r2SCAN run on Ni2Si in Pnma, Co2Si-type structure, axes b < a < c, in tension along [001], other stresses relaxed finished: interatomic distance of the most elongated Ni-Si neighbor pair at 0% strain in tension = 2.388 Å, interatomic distance of the most elongated Ni-Si neighbor pair at 1% strain in tension = 2.413 Å, interatomic distance of the most elongated Ni-Si neighbor pair at 2.5% strain in tension = 2.455 Å, interatomic distance of the most elongated Ni-Si neighbor pair at 5% strain in tension = 2.528 Å, interatomic distance of the most elongated Ni-Si neighbor pair at 7.5% strain in tension = 2.609 Å, interatomic distance of the most elongated Ni-Si neighbor pair at 10% strain in tension = 2.723 Å